{"formula": "YScCu", "sg": "I4mm", "xc": "DFT-PBEsol", "E_f [eV/atom]": -0.11}
{"formula": "Hf6Zn4InPb", "sg": "I4/mmm, tetragonal", "xc": "optB88-vdW", "remark": "doubtful: it includes the strain energy of another functional's geometry", "E_f [eV/atom]": -0.11}
{"formula": "K5NaP2", "sg": "P3m1", "xc": "SevenNet-0 (machine-learned potential)", "E_f [eV/atom]": -0.24}
{"formula": "Ag2PdF4", "sg": "P21/c", "xc": "DFT (LDA)", "remark": "doubtful: it includes the strain energy of another functional's geometry", "E_f [eV/atom]": -1.18}